Formula  Space group  System  Theory  Remark  Result  measured
Sr2ZrO3F2  P4/nmm  -  DFT-r2SCAN  -  crystallographic density D<sub>x</sub> 4.689 g/cc; mean nearest-neighbour distance 2.225 Å; unit cell dimension a 3.912 Å; unit-cell edge length c 16.31 Å; average distance from the Zr site to its 5 nearest neighbors 2.034 Å  -
tetragonal Ca<sub>3</sub>Sr<sub>2</sub>K  P4/mmm, #123  -  DFT-PBEsol  -  crystallographic density D<sub>x</sub> 1.924 g/cc; mean nearest-neighbour distance 4.010 Å; unit cell dimension a 4.011 Å; unit-cell edge length c 17.95 Å; average distance from the K site to its 14 nearest neighbors 4.438 Å  -
MgAgBr3  R-3  -  DFT-r2SCAN  -  crystallographic density D<sub>x</sub> 4.550 g/cc; mean nearest-neighbour distance 2.634 Å; unit cell dimension a 6.990 Å; unit-cell edge length c 19.25 Å; average distance from the Br site to its 3 nearest neighbors 2.669 Å  -
orthorhombic PbGe<sub>2</sub>Si<sub>2</sub>  Imm2, #44  -  DFT-r2SCAN  -  crystallographic density D<sub>x</sub> 5.485 g/cc; mean nearest-neighbour distance 2.482 Å; unit cell dimension a 4.099 Å; b 4.102 Å; unit-cell edge length c 29.43 Å; average distance from the Pb site to its 4 nearest neighbors 2.647 Å  -
monoclinic HgMg<sub>2</sub>PbTe<sub>4</sub>  P2/m, #10  -  DFT-r2SCAN  -  crystallographic density D<sub>x</sub> 6.820 g/cc; mean nearest-neighbour distance 2.972 Å; unit cell dimension a 7.522 Å; b 4.341 Å; unit-cell edge length c 7.684 Å; β (conventional cell) 110.2 deg  -
rhombohedral Rh<sub>3</sub>Lu<sub>2</sub>Ge  R-3m, #166  -  DFT-r2SCAN  -  crystallographic density D<sub>x</sub> 11.88 g/cc; mean nearest-neighbour distance 2.629 Å; unit cell dimension a 5.507 Å; unit-cell edge length c 11.67 Å; average distance from the Lu site to its 16 nearest neighbors 3.123 Å  -
monoclinic SnCdLi<sub>2</sub>S<sub>3</sub>Se  Cm, #8  -  DFT-HSE06  -  crystallographic density D<sub>x</sub> 3.707 g/cc; mean nearest-neighbour distance 2.444 Å; unit cell dimension a 8.133 Å; b 8.065 Å; unit-cell edge length c 7.019 Å; β (conventional cell) 125.2 deg  -
WP  I41md  -  DFT-r2SCAN  -  crystallographic density D<sub>x</sub> 12.32 g/cc; mean nearest-neighbour distance 2.455 Å; unit cell dimension a 3.220 Å; unit-cell edge length c 11.17 Å; shortest W nearest-neighbor distance 2.455 Å  WP (Pnma): density 12.365 g/cm³ (X-ray)
SnPbS2  R-3m  -  DFT-r2SCAN  -  crystallographic density D<sub>x</sub> 6.321 g/cc; mean nearest-neighbour distance 2.932 Å; unit cell dimension a 4.168 Å; unit-cell edge length c 20.43 Å; average distance from the Pb site to its 12 nearest neighbors 3.575 Å  SnPbS2 (teallite, GeS type, Pnma): density 6.501 g/cm³ (298 K, X-ray diffraction)
rhombohedral Ti<sub>3</sub>N<sub>2</sub>  R-3c, #167  -  DFT-r2SCAN  -  crystallographic density D<sub>x</sub> 5.123 g/cc; mean nearest-neighbour distance 2.066 Å; unit cell dimension a 5.171 Å; unit-cell edge length c 14.41 Å; average distance from the Ti site to its 4 nearest neighbors 2.093 Å  -
Mg2Y3Li  P4/mmm  -  DFT-r2SCAN  -  crystallographic density D<sub>x</sub> 3.265 g/cc; mean nearest-neighbour distance 3.284 Å; unit cell dimension a 3.773 Å; unit-cell edge length c 11.51 Å; average distance from the Li site to its 12 nearest neighbors 3.449 Å  -
orthorhombic ZnRhY  Cmcm, #63  -  DFT-r2SCAN  -  crystallographic density D<sub>x</sub> 7.592 g/cc; mean nearest-neighbour distance 2.708 Å; unit cell dimension a 4.118 Å; b 9.806 Å; unit-cell edge length c 5.572 Å; average distance from the Rh site to its 11 nearest neighbors 2.882 Å  -
orthorhombic SnSi<sub>7</sub>  Amm2, #38  -  DFT-r2SCAN  -  crystallographic density D<sub>x</sub> 3.005 g/cc; mean nearest-neighbour distance 2.383 Å; unit cell dimension a 3.942 Å; b 7.901 Å; unit-cell edge length c 11.19 Å; average distance from the Sn site to its 4 nearest neighbors 2.522 Å  -
cubic BiAuCaBa  F-43m, #216  -  DFT-r2SCAN  -  crystallographic density D<sub>x</sub> 7.571 g/cc; mean nearest-neighbour distance 3.464 Å; unit cell dimension a 7.999 Å; average distance from the Bi site to its 8 nearest neighbors 3.464 Å  -
triclinic Si<sub>3</sub>GeN<sub>4</sub>O<sub>2</sub>  P1, #1  -  DFT-r2SCAN  -  crystallographic density D<sub>x</sub> 3.306 g/cc; mean nearest-neighbour distance 1.677 Å; unit cell dimension a 4.918 Å; b 5.282 Å; unit-cell edge length c 5.293 Å; mean bond length at the Si site for 4-fold coordination 1.701 Å  -
trigonal AlGa<sub>3</sub>N<sub>3</sub>P  P3m1, #156  -  DFT-r2SCAN  -  crystallographic density D<sub>x</sub> 4.919 g/cc; mean nearest-neighbour distance 1.979 Å; unit cell dimension a 3.315 Å; unit-cell edge length c 10.97 Å; average first-shell bond length around the Ga site 2.050 Å  -
tetragonal Fe<sub>2</sub>Pt<sub>5</sub>Mn  I4/mmm, #139  -  DFT-r2SCAN  not the ground state  crystallographic density D<sub>x</sub> 16.25 g/cc; mean nearest-neighbour distance 2.731 Å; unit cell dimension a 5.531 Å; unit-cell edge length c 7.629 Å; average distance from the Mn site to its 12 nearest neighbors 2.743 Å  -
LiTaNb2O8  Cm  -  DFT-r2SCAN  -  crystallographic density D<sub>x</sub> 5.210 g/cc; mean nearest-neighbour distance 1.877 Å; unit cell dimension a 12.97 Å; b 3.832 Å; unit-cell edge length c 6.768 Å; β (conventional cell) 108.0 deg  -
TeAt  P-1  -  r2SCAN+D3(BJ)  -  crystallographic density D<sub>x</sub> 5.821 g/cc; mean nearest-neighbour distance 2.939 Å; unit cell dimension a 4.458 Å; b 6.636 Å; unit-cell edge length c 7.411 Å; average first-shell bond length around the Te site 2.776 Å  -
tetragonal Al<sub>5</sub>Co  P4/mmm, #123  -  DFT-r2SCAN  -  crystallographic density D<sub>x</sub> 3.716 g/cc; mean nearest-neighbour distance 2.604 Å; unit cell dimension a 2.760 Å; unit-cell edge length c 11.37 Å; average distance from the Co site to its 12 nearest neighbors 2.552 Å  -
Nb2MoCN2  Amm2  -  DFT-r2SCAN  -  crystallographic density D<sub>x</sub> 8.274 g/cc; mean nearest-neighbour distance 2.206 Å; mean bond length at the Mo site for 6-fold coordination 2.198 Å  -
Sn3Ge3SeSTe4  Cm  -  DFT-PBEsol  -  crystallographic density D<sub>x</sub> 6.180 g/cc; b 4.198 Å; β (conventional cell) 108.8 deg; mean bond length at the S site for 3-fold coordination 2.688 Å  -
rhombohedral BiP<sub>3</sub>  R3, #146  -  DFT-r2SCAN  -  crystallographic density D<sub>x</sub> 5.132 g/cc; mean nearest-neighbour distance 2.346 Å; unit cell dimension a 8.661 Å; unit-cell edge length c 4.511 Å; average distance from the Bi site to its 3 nearest neighbors 2.744 Å  -
monoclinic BiK<sub>2</sub>YSeS<sub>3</sub>  Pm, #6  -  DFT-r2SCAN  -  crystallographic density D<sub>x</sub> 4.176 g/cc; mean nearest-neighbour distance 2.896 Å; unit cell dimension a 7.179 Å; b 4.123 Å; unit-cell edge length c 7.777 Å; β (conventional cell) 107.8 deg  -
cubic AgAuYIn  F-43m, #216  -  DFT-r2SCAN  -  crystallographic density D<sub>x</sub> 10.08 g/cc; mean nearest-neighbour distance 3.008 Å; unit cell dimension a 6.946 Å; average distance from the In site to its 8 nearest neighbors 3.008 Å  -
cubic In<sub>2</sub>AgLi  Fm-3m, #225  -  DFT-r2SCAN  -  crystallographic density D<sub>x</sub> 7.239 g/cc; mean nearest-neighbour distance 2.949 Å; unit cell dimension a 6.812 Å; average distance from the Ag site to its 8 nearest neighbors 2.949 Å  -
orthorhombic BiNa<sub>2</sub>Cs  Pmmn, #59  under an applied pressure of 1.5 GPa  DFT-HSE06  -  crystallographic density D<sub>x</sub> 5.019 g/cc; mean nearest-neighbour distance 3.464 Å; smallest first-neighbour distance of cesium 3.466 Å; maximum distance from Cs to its first-shell neighbors 5.657 Å; dilatation ΔV/V -22.46 %  -
AgCu  P4/nmm  -  DFT-r2SCAN  -  crystallographic density D<sub>x</sub> 9.864 g/cc; mean nearest-neighbour distance 2.591 Å; unit cell dimension a 2.804 Å; unit-cell edge length c 7.343 Å; average distance from the Ag site to its 12 nearest neighbors 2.818 Å  AgCu (amorphous): density 9.75 g/cm³ (metallic glass)
hexagonal AuCaAs  P-6m2, #187  -  DFT-PBEsol  -  crystallographic density D<sub>x</sub> 7.770 g/cc; mean nearest-neighbour distance 2.746 Å; unit cell dimension a 4.333 Å; unit-cell edge length c 4.100 Å; shortest Au nearest-neighbor distance 2.502 Å  -
hexagonal AlNi<sub>2</sub>Y  P6<sub>3</sub>/mmc, #194  -  DFT-r2SCAN  -  crystallographic density D<sub>x</sub> 5.863 g/cc; mean nearest-neighbour distance 2.516 Å; unit cell dimension a 4.121 Å; unit-cell edge length c 8.986 Å; average distance from the Y site to its 8 nearest neighbors 2.897 Å  -
hexagonal Al<sub>5</sub>CuRu<sub>4</sub>  P-6m2, #187  -  DFT-r2SCAN  -  crystallographic density D<sub>x</sub> 7.250 g/cc; mean nearest-neighbour distance 2.543 Å; unit cell dimension a 2.863 Å; unit-cell edge length c 19.45 Å; average distance from the Ru site to its 12 nearest neighbors 2.703 Å  -
monoclinic Au<sub>2</sub>AgNa<sub>3</sub>C<sub>6</sub>  C2/m, #12  -  DFT-r2SCAN  -  crystallographic density D<sub>x</sub> 4.906 g/cc; mean nearest-neighbour distance 1.792 Å; unit cell dimension a 11.73 Å; b 5.261 Å; unit-cell edge length c 7.424 Å; β (conventional cell) 108.2 deg  -